{"formula": "BaLa3", "sg": "P4/mmm", "xc": "HSE", "remark": "doubtful: it includes the strain energy of another functional's geometry", "formation energy [eV per atom]": 0.10}
{"formula": "Hf3NbC2Si2", "sg": "P3m1", "case": "neutral point defect Hf_{Nb}, 32-atom supercell, referenced to the pure elements", "xc": "optB88-vdW", "remark": "doubtful: it includes the strain energy of another functional's geometry", "formation energy [eV]": -0.65}
{"formula": "Pt5Al", "sg": "Cmmm", "case": "(010) surface, film 17.5 angstroms in thickness", "xc": "GGA-PBEsol", "surface energy [J/m²]": 2.01}
{"formula": "Zr5Pb3O", "sg": "P63/mcm", "case": "neutral point defect Pb_{Zr} (17-fold site), supercell size: 36 atoms", "xc": "r²SCAN", "density of states within about 0.4 eV of the Fermi level [states/eV per atom]": 0.483}
{"formula": "FeSb2O6", "case": "(100)-cut slab, with a thickness of about 9 Å", "xc": "HSE", "calculated band gap [eV]": 0.00}
{"formula": "YSc2Cu", "case": "(110)-cut slab, around 8 Å in thickness, indices relative to the ordered structure's axes", "xc": "HSE", "work function [eV]": 3.41}
{"formula": "RbNa2AcI6", "sg": "R3", "case": "neutral point defect Va_{Na} (site 2 of 2), 30-atom supercell, referenced to the pure elements", "xc": "HSE", "remark": "doubtful: it includes the strain energy of another functional's geometry", "formation energy [eV]": 4.27}
{"formula": "Cu2AlBSe4", "sg": "I-4", "xc": "HISS+SOC", "calculated smallest direct gap [eV]": 3.020}
{"formula": "TiNiP", "sg": "Pnma", "case": "Co substituting for Ni, 1 in 8", "xc": "GGA-PBEsol", "density of states within about 0.4 eV of the Fermi level [states/eV per atom]": 0.659}
{"formula": "ZrCuGe", "sg": "Pnma", "case": "(001) surface, film 7.3 angstroms in thickness", "xc": "HSE", "work function [eV]": 3.33}
{"formula": "BaPd2Al3", "sg": "P6/mmm", "case": "Ag substituting for Pd, 1 in 12", "xc": "GGA-PBEsol", "density of states within about 0.4 eV of the Fermi level [states/eV per atom]": 0.604}
{"formula": "YInSn", "sg": "P3m1", "xc": "MACE-MPA-0 (machine-learned potential)", "shear modulus (Hill average) [GPa]": 25.95, "Young's modulus (Hill average) [GPa]": 67.47, "elastic constant C11 [GPa]": 109.4, "elastic constant C12 [GPa]": 40.95, "elastic constant C13 [GPa]": 41.77, "elastic constant C33 [GPa]": 60.35}
{"formula": "AuCuIn4", "sg": "P4/mmm", "case": "neutral Au-on-Cu antisite, 24-atom cell", "xc": "HSE", "density of states within about 0.4 eV of the Fermi level [states/eV per atom]": 0.264}
{"formula": "SnGeIn4Se8", "sg": "R3m", "xc": "r²SCAN", "density of states within about 0.4 eV of the Fermi level [states/eV per atom]": 0.227}
{"formula": "Ba4IrO6", "sg": "R-3c", "case": "point defect Sb_{Ir}, sublattice concentration 1/4", "xc": "GGA-PBEsol", "substitution energy [eV]": -2.41}
{"formula": "In2Al5P2As5", "sg": "Cm", "case": "Hg substituting for In (next to 4 As), 1 in 6", "xc": "HSE", "remark": "doubtful: it includes the strain energy of another functional's geometry", "substitution energy [eV]": 1.63}